DFT results

ScBiTe3 (R3m, no. 160), Sn replacing Bi (Sn_Bi)
functional: HSE06
(1-/0) thermodynamic transition level above the valence band edge: 0.00 eV
(1-/0) thermodynamic transition level below the conduction band edge: 1.29 eV

SnBe2GeAs4 (I-4, no. 82), Al replacing Be (Al_Be), 2c (0, 0.5, 0.25)
functional: HSE06
(0/1+) thermodynamic transition level above the valence band edge: 1.28 eV
(0/1+) thermodynamic transition level below the conduction band edge: 0.03 eV